{"formula": "beryllium at the Σ5 (310)[001] symmetric tilt grain boundary in bcc molybdenum", "case": "1 solute atom per 0.78 nm²", "xc": "r2SCAN", "remark": "not checked against measurements", "ΔE_seg,FS from substitutional bulk Mo, minimum-energy site on either fracture surface, negative if bound [eV]": -1.49}
{"formula": "Mn at the coincidence interface of Mo(110) with Ru(0001)", "case": "one solute atom per 1.05 nm², matched at 15:16 surface cells, rotated by 24.7°, Ru strained by 3% and 0.9%", "xc": "r2SCAN", "remark": "not checked against measurements; an idealized interface, with no sites tried inside the Ru", "free-surface segregation energy of a solute from a substitutional site in bulk Mo to the Mo fracture surface (negative if bound) [eV]": -0.61}
{"formula": "W at the coincidence interface of Mo(110) with two sheets of graphene", "case": "one solute atom per 1.12 nm², matched at 16:22 surface cells, rotated by 6.2°, graphene strained by -0.1% and -2.6%", "xc": "r2SCAN+rVV10", "remark": "not checked against measurements; an idealized interface, with no sites tried inside the graphene", "free-surface segregation energy of a solute from a substitutional site in bulk Mo to the Mo fracture surface (negative if bound) [eV]": 0.00}
{"formula": "Nb at the coincidence interface of Mo(110) with Ti(0001)", "case": "one solute atom per 1.05 nm², matched at 15:14 surface cells, rotated by 0.4°, Ti strained by 1.4% and -0.6%", "xc": "r2SCAN", "remark": "not checked against measurements; an idealized interface, with no sites tried inside the Ti; the partner has distorted; may depend strongly on the coverage; the host has moments that may be an artifact", "impurity segregation energy at the cleaved Ti surface with respect to a substitutional site in the Mo bulk (negative values favour segregation) [eV]": 1.79}
{"formula": "Zr at the coincidence interface of Mo(110) with Ta-terminated WC-type TaN(0001)", "case": "one solute atom per 1.05 nm², matched at 15:14 surface cells, rotated by 0.4°, TaN strained by 1.4% and -0.7%", "xc": "r2SCAN", "remark": "not checked against measurements; an idealized interface, with no sites tried inside the TaN; the host has moments that may be an artifact", "free-surface segregation energy of a solute from a substitutional site in bulk Mo to the Mo fracture surface (negative if bound) [eV]": -1.06}
{"formula": "Mn at the coincidence boundary between Mo (110) and TiN (001)", "case": "solute coverage 1 atom per 0.84 nm², 12:10 coincidence cell, 26.2° rotation, TiN strained -1.9% and -4.1%", "xc": "r2SCAN", "remark": "not checked against measurements; an idealized interface, with no sites tried inside the TiN; the fracture surfaces are metastable", "free-surface segregation energy of a solute from a substitutional site in bulk Mo to the Mo fracture surface (negative if bound) [eV]": -1.07}